CoNi<sub>2</sub> (No. 139), -0.5% (001) biaxial strain
functional: r2SCAN
volume per atom: 11 Å³ per atom

Al<sub>2</sub>AsSb (No. 156), under 0.5 GPa
functional: PET-OMAD-S (machine-learned potential)
volume per atom: 26 Å³ per atom

SiSn (No. 187), +0.8% (0001) biaxial strain
functional: SOGGA11
volume per atom: 27 Å³ per atom

HfAuPtZn (No. 216)
functional: PBEsol
volume per atom: 17 Å³ per atom